Calculated properties

Calculations on amorphous HfTaLaO<sub>x</sub> (Hf:Ta:La = 40:35:25) with r2SCAN+rVV10 (remark: a learned potential made the glass) yield a mass density of 8.172 g/cm^3, an elastic modulus of 109 GPa, a mean coordination of the cations of 6.45, a mean bond length ⟨d⟩ of 2.184 angstrom and a formation energy E<sub>f</sub> of -3.51 eV per atom.
With r2SCAN+rVV10, we obtain for amorphous Ag–Ge–Te (25 at.% Ag, 9 at.% Ge and 66 at.% Te) (remark: a learned potential made the glass) a mass density of 6.538 g/cm^3, an elastic modulus of 31.3 GPa, a mean coordination number (MCN) of 3.82, a mean bond length ⟨d⟩ of 2.830 angstrom and a formation energy E<sub>f</sub> of 0.0362 eV per atom.
With r2SCAN+rVV10, we obtain for amorphous Sn–Se–S (8 at.% Sn, 51 at.% Se and 41 at.% S) (remark: a learned potential made the glass) a mass density of 3.563 g/cm^3, an elastic modulus of 12.5 GPa, a mean coordination number (MCN) of 2.19, a mean bond length ⟨d⟩ of 2.319 angstrom and a formation energy E<sub>f</sub> of 0.0163 eV per atom.
With r2SCAN+rVV10, we obtain for amorphous Ge–Te–Se (40 at.% Ge, 39 at.% Te and 21 at.% Se) (remark: a learned potential made the glass) a mass density of 5.096 g/cm^3, an elastic modulus of 22.3 GPa, a mean coordination number (MCN) of 2.82, a mean bond length ⟨d⟩ of 2.584 angstrom and a formation energy E<sub>f</sub> of -0.0231 eV per atom.
With r²SCAN, we obtain for Co–Fe–Ta–B glass (63 at.% Co, 24 at.% Fe, 6 at.% Ta and 7 at.% B) (remark: a learned potential made the glass) a mass density of 9.200 g/cm^3, a mean coordination number (MCN) of 12.6, a mean bond length ⟨d⟩ of 2.521 angstrom and a formation energy E<sub>f</sub> of 0.0588 eV per atom.
Calculations on amorphous Ge–As–Sb–Te (22 at.% Ge, 29 at.% As, 10 at.% Sb and 39 at.% Te) with r2SCAN+rVV10 (remark: a learned potential made the glass) yield a mass density of 5.389 g/cm^3, an elastic modulus of 26.2 GPa, a mean coordination number (MCN) of 2.88, a mean bond length ⟨d⟩ of 2.636 angstrom and a formation energy E<sub>f</sub> of 0.0666 eV per atom.
Calculations on amorphous HfTaAlO<sub>x</sub> (Hf:Ta:Al = 55:25:20) with r2SCAN+rVV10 (remark: a learned potential made the glass) yield a mass density of 8.178 g/cm^3, an elastic modulus of 140 GPa, a mean coordination of the cations of 5.97, a mean bond length ⟨d⟩ of 2.033 angstrom and a formation energy E<sub>f</sub> of -3.44 eV per atom.
Calculations on amorphous ZnSnGaO<sub>x</sub> (Zn:Sn:Ga = 56:24:20) with r2SCAN+rVV10 (remark: a learned potential made the glass) yield a mass density of 5.809 g/cm^3, an elastic modulus of 107 GPa, a mean coordination of the cations of 4.72, a mean bond length ⟨d⟩ of 1.994 angstrom and a formation energy E<sub>f</sub> of -1.71 eV per atom.
With r2SCAN+rVV10, we obtain for amorphous GeBaSiO<sub>x</sub> (Ge:Ba:Si = 39:37:24) (remark: a learned potential made the glass) a mass density of 4.398 g/cm^3, an elastic modulus of 48.8 GPa, a mean coordination of the cations of 5.42, a mean bond length ⟨d⟩ of 2.289 angstrom and a formation energy E<sub>f</sub> of -2.59 eV per atom.
Calculations on amorphous AlMgNbO<sub>x</sub> (Al:Mg:Nb = 72:23:5) with r2SCAN+rVV10 (remark: a learned potential made the glass) yield a mass density of 3.240 g/cm^3, an elastic modulus of 145 GPa, a mean coordination of the cations of 4.69, a mean bond length ⟨d⟩ of 1.874 angstrom and a formation energy E<sub>f</sub> of -3.15 eV per atom.
Calculations on amorphous Ti55Al27Nb18 with r²SCAN (remark: a learned potential made the glass) yield a mass density of 4.895 g/cm^3, a mean coordination number (MCN) of 12.2, a mean bond length ⟨d⟩ of 2.888 angstrom and a formation energy E<sub>f</sub> of -0.0971 eV per atom.
Calculations on amorphous AlTaHfO<sub>x</sub> (Al:Ta:Hf = 44:39:17) with r2SCAN+rVV10 (remark: a learned potential made the glass) yield a mass density of 6.611 g/cm^3, an elastic modulus of 128 GPa, a mean coordination of the cations of 5.39, a mean bond length ⟨d⟩ of 1.945 angstrom and a formation energy E<sub>f</sub> of -3.21 eV per atom.
Calculations on amorphous Ge37As20Se43 with a learned potential yield a mass density of 4.555 g/cm^3, an atomic number density ρ<sub>0</sub> of 36.18 atoms/nm³ and an average CN of 2.965.
With r2SCAN+rVV10, we obtain for amorphous SnZnAlGaO<sub>x</sub> (Sn:Zn:Al:Ga = 48:26:20:6) (remark: a learned potential made the glass) a mass density of 5.720 g/cm^3, an elastic modulus of 127 GPa, a mean coordination of the cations of 5.20, a mean bond length ⟨d⟩ of 1.998 angstrom and a formation energy E<sub>f</sub> of -2.01 eV per atom.
Calculations on amorphous Ta54Mg33Hf13 oxide with r2SCAN+rVV10 (remark: a learned potential made the glass) yield a mass density of 7.110 g/cm^3, an elastic modulus of 97.7 GPa, a mean coordination of the cations of 5.54, a mean bond length ⟨d⟩ of 2.008 angstrom and a formation energy E<sub>f</sub> of -3.12 eV per atom.
With r²SCAN, we obtain for amorphous Fe67Ta19B14 (remark: a learned potential made the glass) a mass density of 10.08 g/cm^3, a mean coordination number (MCN) of 12.4, a mean bond length ⟨d⟩ of 2.587 angstrom and a formation energy E<sub>f</sub> of 0.0538 eV per atom.
Calculations on amorphous Ge30Te26S24Se20 with r2SCAN+rVV10 (remark: a learned potential made the glass) yield a mass density of 4.216 g/cm^3, an elastic modulus of 18.6 GPa, a mean coordination number (MCN) of 2.61, a mean bond length ⟨d⟩ of 2.425 angstrom and a formation energy E<sub>f</sub> of -0.136 eV per atom.
With r2SCAN+rVV10, we obtain for amorphous LaSiAlO<sub>x</sub> (La:Si:Al = 37:33:30) (remark: a learned potential made the glass) a mass density of 4.278 g/cm^3, an elastic modulus of 84.3 GPa, a mean coordination of the cations of 5.25, a mean bond length ⟨d⟩ of 2.116 angstrom and a formation energy E<sub>f</sub> of -3.38 eV per atom.
With r2SCAN+rVV10, we obtain for amorphous SiMgBO<sub>x</sub> (Si:Mg:B = 63:24:13) (remark: a learned potential made the glass) a mass density of 2.388 g/cm^3, an elastic modulus of 65.4 GPa, a mean coordination of the cations of 4.05, a mean bond length ⟨d⟩ of 1.713 angstrom and a formation energy E<sub>f</sub> of -2.90 eV per atom.
Calculations on amorphous tantalum niobium oxide (Ta<sub>0.87</sub>Nb<sub>0.13</sub>O<sub>2.5</sub>) with r2SCAN+rVV10 (remark: a learned potential made the glass) yield a mass density of 7.050 g/cm^3, an elastic modulus of 89.7 GPa, a mean coordination of the cations of 5.65, a mean bond length ⟨d⟩ of 1.958 angstrom and a formation energy E<sub>f</sub> of -3.00 eV per atom.
With r²SCAN, we obtain for amorphous Cu–Ti–N (51 at.% Cu, 10 at.% Ti and 39 at.% N) (remark: a learned potential made the glass) a mass density of 5.626 g/cm^3, a mean coordination number (MCN) of 7.78, a mean bond length ⟨d⟩ of 2.416 angstrom and a formation energy E<sub>f</sub> of 0.0360 eV per atom.
With r2SCAN+rVV10, we obtain for amorphous As–Sb–Se (26 at.% As, 40 at.% Sb and 34 at.% Se) (remark: a learned potential made the glass) a mass density of 5.446 g/cm^3, an elastic modulus of 26.7 GPa, a mean coordination number (MCN) of 2.81, a mean bond length ⟨d⟩ of 2.659 angstrom and a formation energy E<sub>f</sub> of -0.0344 eV per atom.
Calculations on amorphous LaSiTiO<sub>x</sub> (La:Si:Ti = 46:35:19) with r2SCAN+rVV10 (remark: a learned potential made the glass) yield a mass density of 4.741 g/cm^3, an elastic modulus of 81.0 GPa, a mean coordination of the cations of 5.82, a mean bond length ⟨d⟩ of 2.197 angstrom and a formation energy E<sub>f</sub> of -3.45 eV per atom.
With r2SCAN+rVV10, we obtain for amorphous In55Zn29Hf8Sn8 oxide (remark: a learned potential made the glass) a mass density of 6.779 g/cm^3, an elastic modulus of 107 GPa, a mean coordination of the cations of 5.30, a mean bond length ⟨d⟩ of 2.107 angstrom and a formation energy E<sub>f</sub> of -1.90 eV per atom.